Task: estimate the TM result for TiCoGe (space group P63/mmc).
Answer: cell volume per atom 13.1 A^3/atom

Task: estimate the GGA-PBEsol result for BaHgP (space group P63/mmc).
Answer: cell volume per atom 27.1 A^3/atom